Computed values

CdCN2 (space group R-3m, No. 166) (biaxial ε∥ = -1.5%, (11-20) plane) was studied in PBEsol, where its lowest zone-centre optic mode frequency (negative when imaginary) equals 199.5 cm^-1, its lattice thermal conductivity at 300 K, averaged over x, y and z equals 7.018 W/m-K, its 300 K lattice thermal conductivity (LTC) transverse to the c axis equals 6.154 W/m-K, its lattice contribution to the c-axis thermal conductivity at 300 K equals 8.744 W/m-K and its average κL at 300 K (isotopically pure) equals 7.077 W/m-K. SrLa2Hg3 (space group P4/mmm, No. 123) (+3% shear, axes [100] and [001]) was studied in PBEsol, where its lowest zone-centre optic mode frequency (negative when imaginary) equals 39.40 cm^-1. Within SevenNet-0 (machine-learned potential), rocksaline MgMoN2 is found to have a lowest zone-centre optic mode frequency (negative when imaginary) of 86.31 cm^-1. Au2Cu2SnIn (space group I4mm, No. 107) was studied in HSE06, where its lowest zone-centre optic mode frequency (negative when imaginary) equals 54.68 cm^-1. HgTe (space group P3221, No. 154) (+2.4% shear, axes [11-20] and [0001]) was studied in optB88-vdW, where its lowest zone-centre optic mode frequency (negative when imaginary) equals 22.83 cm^-1. Within HSE06, LaPd2Al (space group R-3m, No. 166) is found to have a lowest zone-centre optic mode frequency (negative when imaginary) of 88.18 cm^-1. AcF2I (space group P-3m1) (-0.8% uniaxial strain along [1-100]) was studied in HSE06+D3(BJ), where its lowest zone-centre optic mode frequency (negative when imaginary) equals 36.14 cm^-1. Zn2SnS4 (space group I-4) (on the lattice of Zn2SnSe4) was studied in LDA, where its lowest zone-centre optic mode frequency (negative when imaginary) equals 92.63 cm^-1. Within PBEsol, Heusler YCu2In (space group Fm-3m) is found to have a lowest zone-centre optic mode frequency (negative when imaginary) of 107.7 cm^-1. ordered Mg0.25Cd0.75Se0.25Te0.75 (space group P3m1, No. 156) was studied in r2SCAN, where its lowest zone-centre optic mode frequency (negative when imaginary) equals 24.91 cm^-1, its lattice thermal conductivity at 300 K, averaged over x, y and z equals 4.397 W/m-K, its 300 K lattice thermal conductivity (LTC) transverse to the c axis equals 4.695 W/m-K, its lattice contribution to the c-axis thermal conductivity at 300 K equals 3.801 W/m-K and its average κL at 300 K (isotopically pure) equals 4.485 W/m-K. BiInSb2Se6 (space group Imm2, No. 44) was studied in PET-OMAD-S (machine-learned potential), where its lowest zone-centre optic mode frequency (negative when imaginary) equals -32.19 cm^-1. KAlTe2 (space group C2, No. 5) (using the KAlSe2 cell parameters) was studied in r2SCAN, where its lowest zone-centre optic mode frequency (negative when imaginary) equals 34.49 cm^-1, its one-third of the trace of the high-frequency dielectric tensor equals 4.715 and its long-wavelength index of refraction (isotropic average) equals 2.171.